pristine (010) facet of Pnma NiSi (smallest lattice constant b), N atom (bonded to N, and to Ni of the surface) of intact adsorbed N2, coverage 0.89 per nm² / r2SCAN+rVV10 (remark: the thin slab distorts; the surface is metastable, as it has a lower form) / bonded N–N distance 1.10 Å / r(N_ads–Ni_surf) 1.87 Å / perpendicular height above the outermost heavy atom of the adsorbate-free substrate 2.0 Å